| crystal | symmetry | system | method | remark | transverse ordinary magnetoresistance Δρ/ρ0 (three-axis mean, B × mean free path = 100 T·nm) [%] | transverse ordinary magnetoresistance Δρ/ρ0 (three-axis mean, B × mean free path = 1000 T·nm) [%] | longitudinal orbital MR (three-axis average, field × mean free path = 100 T nm) [%] | longitudinal orbital MR (three-axis average, field × mean free path = 1000 T nm) [%] |
|---|---|---|---|---|---|---|---|---|
| orthorhombic V3GeC | Cmcm | DFT-r2SCAN optimised structure, a0 < c0 < b0 | r2SCAN + spin-orbit coupling + Boltzmann transport with a constant mean free path | not checked against measurements | 2.5 | 53 | 0.79 | 15 |
| hexagonal La5RuPb3 intermetallic | P6_3/mcm | after r2SCAN structural relaxation | PBEsol + Boltzmann transport with a constant mean free path | not checked against measurements | 4.4 | 110 | 2.3 | 34 |
| orthorhombic TiRuSi (titanium ruthenium silicide) | Pnma | relaxed using the r2SCAN functional, b the shortest axis and c the longest | HSE06 + Boltzmann transport with a constant mean free path | not checked against measurements; its Fermi surface is small, so slight doping could change this greatly | 2.5 | 130 | 0.46 | 7.9 |
| cubic Hf3Au2Al intermetallic | Fd-3m | after r2SCAN structural relaxation | HSE06 + Boltzmann transport with a constant mean free path | not checked against measurements | 6.6 | 150 | 2.8 | 25 |
| orthorhombic YRhB4 (yttrium rhodium boride) | Pbam | r²SCAN geometry, c < a < b setting | r2SCAN + spin-orbit coupling + Boltzmann transport with a constant mean free path | not checked against measurements | 2.1 | 67 | 0.53 | 10 |
| monoclinic OsSi2 (osmium silicide) | C2/m | r2SCAN-optimized geometry with lattice parameters b < c < a | r2SCAN + Boltzmann transport with a constant mean free path | not checked against measurements; it has a gap, or nearly one, in some functional, so may be no metal | 1.6 | 95 | 0.52 | 11 |
| epsilon-TaN | P-62m | after r2SCAN structural relaxation | r2SCAN + spin-orbit coupling + Boltzmann transport with a constant mean free path | not checked against measurements | 0.35 | 23 | 0.032 | 1.3 |
| C40 NbSi2 | P6_222 | after r2SCAN structural relaxation | LAK + Boltzmann transport with a constant mean free path | not checked against measurements | 0.59 | 26 | 0.45 | 18 |
| orthorhombic TiPtSi (titanium platinum silicide) | Pnma | relaxed using the r2SCAN functional, b the shortest axis and c the longest | HSE06 + Boltzmann transport with a constant mean free path | not checked against measurements | 5.9 | 250 | 1.2 | 22 |
| cubic SrIrP (strontium iridium phosphide) | P2_13 | after r2SCAN structural relaxation | PBEsol + Boltzmann transport with a constant mean free path | not checked against measurements | 0.79 | 41 | 0.34 | 10 |
| hexagonal Cu3Sn intermetallic | P6_3/mmc | after r2SCAN structural relaxation | HSE06 + Boltzmann transport with a constant mean free path | not checked against measurements | 2.9 | 54 | 1.4 | 27 |
| tetragonal PtTl2 intermetallic | I4/mcm | after r2SCAN structural relaxation | LAK + Boltzmann transport with a constant mean free path | not checked against measurements | 3.0 | 80 | 1.6 | 24 |
| TlCu2Te2 | I4/mmm | r2SCAN structure | r2SCAN + Boltzmann transport with a constant mean free path | not checked against measurements | 1.1 | 43 | 0.79 | 25 |
| LaZn2 | Imma | r2SCAN structure, axes a < c < b | PBEsol + Boltzmann transport with a constant mean free path | not checked against measurements | 2.7 | 59 | 1.5 | 30 |
| Td-NbIrTe4 | Pmn21 | r2SCAN structure, axes a < b < c | LAK + Boltzmann transport with a constant mean free path | not checked against measurements; without dispersion, so weakly bound layers or chains may lie too far apart; its Fermi surface is small, so slight doping could change this greatly | 5.0 | 140 | 1.7 | 11 |
| Heusler LiPd2Ge | Fm-3m | after r2SCAN structural relaxation | LAK + Boltzmann transport with a constant mean free path | not checked against measurements; the lattice has imaginary phonons at 295 K in one or more functionals | 0.50 | 18 | 0.097 | 3.7 |